Calculations on a (10-11) film of AlB2 (about 10 Å thick, with In for the outermost Al) with r2SCAN (remark: doubtful) yield a work function φ of 3.36 eV.

With r2SCAN+SOC, we obtain for a neutral Ta-on-Zr antisite in a sheet of Zr2TaS6 (27-atom cell) (remark: doubtful: the cells may differ in a second way, such as a distortion that only some of them made, so their differences needn't come from the stated change) a density of states within about 0.4 eV of the Fermi energy of 0.278 states/eV per atom.

Calculations on Ba6 S1 Se4 [C2/m, no. 12] with PBEsol yield an enthalpy of mixing ΔH_mix from the C2/m end members Ba6S5 and Ba6Se5 of 2.021 meV per atom.

With HISS, we obtain for substitutional Zn on the Ga site (Zn_Ga) in Co1 Ga1 Pd1 Ti1 [I-4m2, no. 119] (1 out of 8) a density of states within about 0.4 eV of the Fermi energy of 0.193 states/eV per atom.

Calculations on substitutional Ni on the Zr site (Ni_Zr) in scheelite zirconium orthogermanate (1 out of 4) with HSE06 yield a calculated largest eigenvalue gap in the neighborhood of the Fermi level of 3.402 eV and a calculated HOMO-LUMO gap of 1.892 eV.

Calculations on a neutral Al antisite on the Pd site (Al_Pd) (11-fold site) in Al1 Hf1 Pd5 [P4/mmm, no. 123] (periodic cell with 56 atoms) with optB88-vdW yield a density of states within about 0.4 eV of the Fermi energy of 0.148 states/eV per atom.

Calculations on Ge2 Mg1 Pd1 Sr1(100) surface [I-4m2, no. 119] (t_film = 4.3 Å) with r2SCAN yield a mean nearest-neighbor separation of 2.673 Å, a distance between the top and bottom atomic planes of the slab of 3.652 Å and a shortest interatomic distance of 2.483 Å.

Calculations on substitutional Cl on the Te site (Cl_Te) (site 1 of 7) in Mo3 S1 Te7 Ti1 [Pm, no. 6] (1 out of 14) with LDA yield a substitution energy E_sub of -0.67 eV.

Calculations on Sc1 Sn1 Sr1(100) surface [P4/nmm, no. 129] (t_film = 4.8 Å) with HSE06 yield a density of states within about 0.2 eV of the Fermi energy of 1.468 states/eV per atom.

Calculations on I6 K2 Rb1 Tl3 [C2/m, no. 12] with HSE06 yield an electron effective mass m* of 0.42 m_0.

With PBEsol+SOC, we obtain for Sn substituting for In (12-fold site) in CeIrIn5 [P4/mmm] (1 in 20) a density of states within about 0.4 eV of the Fermi energy of 1.067 states/eV per atom, a total magnetization of the cell of 2.743 μ_B, a highest spin magnetic moment among all atomic sites of 0.513 μ_B and a largest single-atom μ_orb (magnitude) of 0.362 μ_B.

With HSE12, we obtain for a two-dimensional crystal of ordered Sn0.6Ge0.4Se2 [C2/m, no. 12] (layer count 1) a calculated band gap Eg of 1.16 eV.

Calculations on C6 Ti5 Zr1(010) surface [C2/m, no. 12] (t_film = 9.3 Å) with r2SCAN+SOC yield a density of states within about 0.2 eV of the Fermi energy of 0.303 states/eV per atom.

With rVV10, we obtain for a neutral H vacancy defect (v_H) (site 2 of 3) in CoC6N6H8O2 [C2/m, no. 12] (periodic cell with 46 atoms) a total magnetization of the cell of 7 μ_B and a highest spin magnetic moment among all atomic sites of 2.718 μ_B.

With HSE06, we obtain for F7 Na2 Ni1 V1 [Imma, no. 74] (remark: not the ground state) a calculated largest eigenvalue gap in the neighborhood of the Fermi level of 3.480 eV, a calculated HOMO-LUMO gap of 3.480 eV and a highest spin magnetic moment among all atomic sites of 1.799 μ_B.

With HSE06, we obtain for Ca substituting for Mg (site 2 of 2) in Mg2ScWO6 [R3] (1 in 8) (remark: doubtful: it includes the strain energy of another functional's geometry) a substitution energy E_sub of -0.57 eV.